Computed values

A Ti_Hf-Nᵢ pair in baddeleyite-type hafnium oxide (overall spin moment 1 μB when the defect charge is -2, 0 μB when it is -3, metastable arrangement when it is -2) was studied in DD-r²SCAN (remark: one charge is never the lowest (negative U); the same atoms are lower as another defect; such values missed their lab check), where its classical (Franck-Condon) emission energy for radiative electron capture at charge -2 equals 1.54 eV and its E_opt (vertical), electron photoionization to the conduction band from charge -3 equals 5.11 eV.

A surface Ti atom (bonded to 5 O, and to Cl of the adsorbate; 1.6 Å below the adsorbate-free surface's top heavy atom; one of 3 alike) beside intact adsorbed HfCl4 on hydroxylated anatase TiO₂(001) at a terminal OH coverage of 4.7 nm⁻² (θ = 0.78 nm⁻²) was studied in PBEsol ΔSCF on r²SCAN+rVV10 geometries (remark: its lab check passed, but had no case like this; the real surface's full reconstruction is left out; its calibration, in a metal, may not carry over; less sure for a transition metal in a compound), where its Ti 2p3/2 BE (vs. E_vac of the adsorbate-free surface, one-point calibration to experiment) equals 462.86 eV.

The etch step CH3Cl(g) → CH3 (on 1 Sb) + Cl (on 1 Ga) (CH3Cl breaking its C-Cl bond) on bare GaSb(110) slab (supercell cross-section 1.58 nm²) was studied in transition-state theory on r²SCAN+rVV10 (remark: not checked against measurements), where its log10 of the elementary-step rate per free surface site in s⁻¹ from the gas at p = 1 Torr and T = 25 °C equals 1.2, its log10 of the elementary-step rate per free surface site in s⁻¹ from the gas at p = 1 Torr and T = 250 °C equals 1.5, its log10 of the elementary-step rate per free surface site in s⁻¹ from the gas at p = 1 Torr and T = 600 °C equals 2.0, its common logarithm of the rate coefficient in s⁻¹ for crossing the barrier from the adsorbed state at 25 °C equals 3.7, its common logarithm of the rate coefficient in s⁻¹ for crossing the barrier from the adsorbed state at 250 °C equals 7.1 and its common logarithm of the rate coefficient in s⁻¹ for crossing the barrier from the adsorbed state at 600 °C equals 8.9.

Within PBEsol ΔSCF on HSE06 geometries, an N atom (bonded to 1 H at 1.01 Å and 2 Si at 1.68 to 1.72 Å; 1.5 Å from the defect's centre; 4.8 Å into the amorphous Si3N4 from the interface at the Ga face (0001) of GaN) at an N vacancy (charge +3; 3.7 Å into the amorphous Si3N4 from the interface at the Ga face (0001) of GaN) in a stack of GaN with Si₃N₄ films on its polar faces (remark: atoms' shifts narrowly missed their lab check; one small model of the interface; includes a wider rearrangement of the stack; a bond of the stack has broken; a lower structure may be missing; includes this model's interface dipole) is found to have a ΔBE(N 1s) vs. the interior average of defect-free GaN of 1.61 eV, an initial-state contribution to the N 1s core-level shift relative to the mean line position inside defect-free GaN of 0.51 eV and a ΔE_B(N 1s), final-state component, referred to the average line inside the GaN in the defect-free structure of 1.10 eV.